InGaZnO₄ (amorphous, quench rate = 270 K/ps), Zn atom (bonded to 5 O; 3.55 Å from the defect) at interstitial H (charge +1; as a hydroxyl; nearest metals Ga at 2.3 Å, In at 2.5 Å, Ga at 2.5 Å, Zn at 2.6 Å and Ga at 2.7 Å) | r²SCAN (remark: such values missed their lab check; a learned potential made the glass; the sign means little, as η is near 1) | quadrupole coupling C_Q of ⁶⁷Zn: -18.8 MHz | field-gradient asymmetry η: 0.99